DFT results

a pair of neutral Sc atoms in vacuum (putative electronic ground state) was studied in scalar-relativistic r2SCAN, where its highest occupied orbital energy (1.8 Å apart) equals -2.43 eV, its highest occupied orbital energy (2 Å apart) equals -2.86 eV and its highest occupied orbital energy (2.2 Å apart) equals -2.68 eV.